Calculated properties

Formula & Space group & System & Theory & Remark & Result \\
\hline
Hg3S4Zn (001) surface & No. 121 & - & r²SCAN+rVV10 & - & ionization energy 5.79 eV \\
B6La3Ru8 (111) surface & No. 69 & - & DFT-r2SCAN & on (111), next to La and Ru & dissociation barrier of adsorbed H2O (r2SCAN) 0.05 eV; DFT-r2SCAN transition-state energy for bond cleavage in H2O -0.85 eV; r2SCAN final-state (FS) energy of H2O split into neighbouring adsorbates -2.30 eV \\
Zr8N5 & C2/m & (310) surface & DFT-r2SCAN & - & γ_surf 2.31 J/m2 \\
Bi4Pd15Pt & No. 123 & - & DFT-r2SCAN & - & magnetic moment per atom 0.00 μB per atom \\
CdGa4Sb4Se & No. 8 & - & r²SCAN+rVV10 & - & atomic volume 28.4 A^3/atom \\
ScSi3 & No. 63 & interstitial boron atom & DFT-r2SCAN & - & net cell magnetic moment change ΔM for one added B atom 0.00 μ_B \\
Mo3RbTe3 (12-30) surface & No. 176 & - & r²SCAN+rVV10 & - & γ_surf 0.33 J/m2 \\
Heusler Rh2MnGe & Fm-3m & - & DFT-r2SCAN & - & ρ_calc 10.06 g/cm^3; energy relative to competing phases -15 meV/atom; atomisation energy per atom 5.07 eV per atom; electronic DOS g(EF) 0.27 per eV per atom \\
Ag2SnTe4Zn (114) surface & No. 82 & - & r²SCAN+rVV10 & perhaps lowered by a distortion & γ_surf 0.45 J/m2 \\
O8SnTi3 & No. 3 & - & DFT-r2SCAN & - & position of the hole polaron level relative to the valence band edge 1.72 eV; self-trapped hole (STH) binding energy 0.57 eV \\
Al2CuTa (111) surface & No. 123 & - & DFT-r2SCAN & - & γ_surf 2.04 J/m2 \\
NaSrBi2 & P4/mmm & - & r²SCAN+rVV10 & - & compression modulus 36 GPa \\